DFT results

Task: estimate the HSE result for NiAu₄Cu₅(110) (space group P4/mmm) (thickness t = 7.9 Å) (remark: doubtful: it includes the strain energy of another functional's geometry).
Answer: E_surf 1.25 J/m^2

Task: estimate the r²SCAN result for SiGeBi6O14 (space group C2).
Answer: DOS near E_F (about ±0.4 eV) 0.270 states/eV per atom

Q: What does r²SCAN give for MnIrCoSi (space group Imm2)?
A: The V/N is 12.4 A^3/atom.

Task: estimate the HSE result for Cd3MgS4 (space group Cm).
Answer: calculated energy band gap 2.53 eV

Task: estimate the HISS result for MgSc₃Ru₂(110) (space group P4/mmm) (thickness t = 6.8 Å).
Answer: calculated energy band gap 0.00 eV

Task: estimate the optB86b-vdW+SOC result for the (11-20) surface of U2AsN2 (space group P-3m1) (5.7 Å film) (remark: doubtful: it includes the strain energy of another functional's geometry).
Answer: E_surf 1.76 J/m^2

Q: What does HSE give for a neutral Ga vacancy (site 2 of 5) in Ga5Al3P2As6 (space group Pm) (32-atom cell, from the pure elements) (remark: doubtful: it includes the strain energy of another functional's geometry)?
A: The energy of formation is 4.30 eV.

Task: estimate the GGA-PBEsol result for Al substituting for Ni in Ni3ZnSi2 (space group P6/mmm) (1 in 18).
Answer: substitutional energy 0.81 eV